At the r2SCAN on HSE06 geometries level, interstitial Sc in diamond cubic Si (space group Fd-3m) (charge +1, spin 1, about C3v symmetry, nucleus: Si with 4 Si at 2.34 to 2.45 Å and 1 Sc at 2.82 Å, 2.82 Å from the atom with the most spin, mean of 3 alike) (remark: the ground state is unsure; the isotropic part lacks core polarization) shows an isotropic ²⁹Si hyperfine coupling a of -4.49 MHz and an axial ²⁹Si hyperfine coupling b (A∥ = a + 2b) of -4.85 MHz.